First-principles data

Zn-site-doped ZnO (P63mc, [V]/([V]+[Zn]) = 6.25%, N_V = 2.6×10²¹ cm⁻³), periodic array of neutral dopants, at the undoped r2SCAN lattice, no spin-orbit coupling by LAK on r²SCAN geometries (remark: not checked against measurements) => mean energy of the second-lowest majority-spin vanadium d level in the conduction band above the valence band maximum 3.86 eV, bottom of the second-lowest V d level in the conduction band in the majority-spin channel, referenced to the valence band maximum 3.72 eV, E_top(second-lowest V d level, majority spin, in CB) − E_VBM 4.21 eV, filling fraction of the second-lowest V d level in the conduction band for the majority spin 0.0 %, second-lowest majority-spin V d conduction-band level weight on V 71 %
V-doped 3C-SiC (F-43m, 7.6×10²⁰ cm⁻³, 1.56% of Si sites substituted), periodic array of neutral dopants, at the undoped r2SCAN lattice, site symmetry -42m, no spin-orbit coupling by r²SCAN (remark: not checked against measurements; another form is close in energy, and other methods may prefer it) => mean energy of the second-lowest majority-spin vanadium d level in the conduction band above the valence band maximum 2.98 eV, bottom of the second-lowest V d level in the conduction band in the majority-spin channel, referenced to the valence band maximum 2.46 eV, E_top(second-lowest V d level, majority spin, in CB) − E_VBM 3.59 eV, filling fraction of the second-lowest V d level in the conduction band for the majority spin 0.0 %, second-lowest majority-spin V d conduction-band level weight on V 40 %